formula & symmetry & system & functional & ionization potential [eV] \\
\hline
Mg2 S1 Se1 & #166 & (10$\bar{1}$7) facet & r2SCAN+rVV10 & 5.25 \\
spinel ZnGa$_{2}$O$_{4}$ & - & (100) facet & DFT-r2SCAN & 6.34 \\
Mg1 O3 Pd1 & #148 & (0001) facet & r2SCAN+rVV10 & 7.87 \\
SrPtO2 & Pmmm & (100) surface & DFT-r2SCAN & 1.36 \\